ωB97X-D3(BJ) gives the gas-phase protolysis Rh(acac)(cod) + (CH3)2NNH2 → Rh(CH3N(CH3)NH)(cod) + Hacac (Hacac: acetylacetone (enol), acac: acetylacetonate, cod: 1,5-cyclooctadiene) a Δ$_r$S(298 K, 1 bar) of 12.3 J/(mol K) and a ΔZPE_rxn of -3.6 kJ mol⁻¹. ωB97M-V//ωB97X-D3(BJ) predicts that gaseous SbH(NHtBu) (name: (tert-butylamido)hydridoantimony) (remark: not checked against measurements) has an adiabatic electron affinity EA_ad of 1.12 eV. PBEsol on r2SCAN+rVV10 geometries predicts that a shorted capacitor of polar (Pca21) Hf0.5Zr0.5O2 (001) between Ta-ended TaN(111) electrodes (8 cation planes thick, ordered alloy, rock-salt TaN strained to fit the film, abrupt single-domain model, polarization counted from cubic fluorite, with 1/2 O removed and 1/2 N added for each outermost cation at its top interface) (remark: not checked against measurements; an electrode reconstructed) has an energy asymmetry between the polar states, E(P$_{up}$) − E(P$_{down}$) of 0.81 J m⁻². HSE06 (relaxed in HSE06) + transition-state theory with r2SCAN prefactors predicts that amorphous indium silicon oxide (In:Si = 14:1 in atomic ratio) with interstitial hydrogen (mean value over the sites) (remark: a learned potential made the glass; not checked against measurements) has an order of magnitude (log10) of the per-second rate at which the proton moves to another O by its lowest-barrier hop at 100 °C, charge state +1 of 5.9, an order of magnitude (log10) of the per-second rate at which the proton moves to another O by its lowest-barrier hop at 250 °C, charge state +1 of 7.9 and an order of magnitude (log10) of the per-second rate at which the proton moves to another O by its lowest-barrier hop at 400 °C, charge state +1 of 9.0. optB88-vdW//rev-vdW-DF2 gives Ni(CO)$_4$(a) → Ni(CO)$_3$(a) + CO(a), NiAl(110), Al/Ni termination (remark: this method puts whole depositions too far uphill) a surface reaction energy ΔE, each adsorbate in its own cell of -0.40 eV. r2SCAN meta-GGA predicts that an extra Ni atom in amorphous sp²-bonded BN (electron chemical potential at midgap) (remark: not checked against measurements; the glass is a bond-switching model) has a most stable charge state of 0.00 e. HSE06 hybrid DFT predicts that N on Se's site in 2H-WSe2 in P63/mmc (net spin 1 μB at charge 0 and 0 μB at charge -1) (remark: such energies were too low in their lab check) has a vertical emission energy for radiative electron capture at charge state 0 of 1.07 eV, a vertical electron photoionization energy of the defect in charge state -1 of 1.13 eV, a photon energy of vertical emission on hole capture at charge -1, if radiative of 0.31 eV and a vertical valence-band-to-defect transition energy, initial charge 0 of 0.36 eV. r2SCAN+rVV10 gives one O atom on free-standing graphene with a divacancy whose 4 rim atoms each carry one H (remark: not checked against measurements) a further energy gain over its best ordinary site (at a site where it displaces an atom of the sheet, at coarser settings) of 1.47 eV. GGA-PBEsol gives the band of the antisymmetric N-H stretch of NH2 bonded to Mo (mixed with the antisymmetric N-H stretch of weakly hydrogen-bonded NH2 bonded to Si; one mode per cell) at the reacting site after the step N-MoF5* + NH3 → N-MoF4(NH2)* + HF (earlier: MoF6 binds at N-H and loses F as HF; one surface proton had also moved) on β-Si$_3$N$_4$(0001) surface terminated with 6.0 NH$_2$ and 6.0 NH per nm² (cell area 1.5 nm²) (remark: such values missed their lab check in r2SCAN+rVV10; the product may have lower forms) a harmonic wavenumber of 3535 1/cm. r2SCAN meta-GGA gives an O atom (bonded to 1 In and 2 Ga; 2.65 Å from the defect) at interstitial H (charge -1; as a hydroxyl; nearest metals Ga at 2.3 Å, Ga at 2.5 Å, In at 2.6 Å, In at 3.1 Å and In at 3.2 Å) in amorphous In-Ga-Zn oxide (In:Ga:Zn = 3:2:1) (remark: such values missed their lab check; a learned potential made the glass; metals trap two of the electrons, and in HSE06 such forms are almost never as stable as charge +1; includes a lasting rearrangement of the glass) a ¹⁷O quadrupolar coupling constant C_Q of 5.36 MHz and a η (EFG) of 0.51. optB86b-vdW on r2SCAN geometries predicts that Os diffusing by the vacancy mechanism in cubic IrAl in Pm-3m (on the Ir sublattice, in a pair with one Ir vacancy) (remark: not checked against measurements; an upper bound; activation energies built on it missed their lab check) has a barrier to long-range 3D migration of 5.52 eV and a highest transition-state energy among the impurity hops, referenced to the ground-state impurity–vacancy complex of 4.91 eV. DLPNO-CCSD(T)/CBS//B3LYP-D4 plus ωB97M-V/SMD solvation gives the aqueous cleavage of the Si-P bond of SiF3-PH2 (a cluster model of phosphorus-doped silicon) by F⁻ (3 further explicit waters, etchant at 1 mol/L, associative path) (remark: this method missed its lab check) an activation free energy at 25 °C (largest rise from the reactants or any earlier minimum) of 72.7 kJ mol⁻¹ and a per-bond log10 TST rate (rate in s⁻¹) for 1 M etchant at T = 25 °C of 0.1.